B3LYP gives CuZnGaSe3 (copper zinc gallium selenide) (Cc) a calculated energy gap of 1.66 eV. r²SCAN gives SbGaSe2Te (Cm) a calculated energy gap of 0.20 eV. DD-r²SCANH predicts that Ta2SnO6 (C2/c) has a calculated energy gap of 3.59 eV. B1WC gives HfZr2S5Te (P1) (P1 order with 56% unlike pairs) a calculated energy gap of 1.46 eV. PBEsol+SOC gives intermetallic Nd3FeSn (Pm-3m) (remark: doubtful) a calculated energy gap of 0.00 eV. r²SCAN gives Ge2Si3 (Imma) (+2% biaxial strain in the (010) plane) a calculated energy gap of 0.54 eV. HISS predicts that La3Te4 (lanthanum telluride) (I-43d) has a calculated energy gap of 0.00 eV. HSE gives intermetallic Ni2PtAl5 (Imm2) a calculated energy gap of 0.00 eV. HSE predicts that CaZn3O4 (calcium zinc oxide) (P1) (42% unlike-species pairs, P1 ordering) (remark: doubtful: a label or description may not fit the structure that was computed) has a calculated energy gap of 3.02 eV. GGA-PBEsol gives Pb3Ge7 (lead germanide) (I-4m2) a calculated energy gap of 0.00 eV. r²SCAN gives intermetallic Zr4Ru (R-3m) a calculated energy gap of 0.00 eV. GGA-PBEsol gives intermetallic Ta3Pd (Cmmm) (at a pressure of 4 GPa) a calculated energy gap of 0.00 eV. r²SCANh predicts that ordered InAs0.4P0.4Sb0.2 (P1) (56% unlike-species pairs, P1 ordering) has a calculated energy gap of 0.81 eV. r²SCAN gives Cu4Al2InBS8 (C2) (under biaxial strain of +1% in the (001) plane, other dimensions fixed) a calculated energy gap of 1.69 eV. MS-PBEl predicts that intermetallic ZrPt6Ag (P4/mmm) (under biaxial strain of +2.4% in the (001) plane, other dimensions fixed) has a calculated energy gap of 0.00 eV. r²SCAN predicts that AgSbS2 (Pnma) (biaxial ε∥ = -0.5%, (010) plane) has a calculated energy gap of 1.46 eV. Experiment gives unstrained AgSbS2 (phase not stated) a band gap of 1.73 eV.